Within PBEsol, a Cu monomer on a pseudomorphic Ru monolayer supported on Cu(111) (remark: the same calculation in r2SCAN+rVV10 missed its lab check on metal adatoms; the adatom is metastable, as it's lower once it enters or rearranges the surface; the adatom is partly embedded, or the surface buckles under it; the added element's arrangement is assumed) is found to have an adsorption energy relative to the free atom (negative = bound) of -4.093 eV. the Cu monomer on a monolayer of Pd strained pseudomorphically to Ru(0001) was studied in PBEsol (remark: the same calculation in r2SCAN+rVV10 missed its lab check on metal adatoms; the added element's arrangement is assumed), where its adsorption energy relative to the free atom (negative = bound) equals -3.087 eV.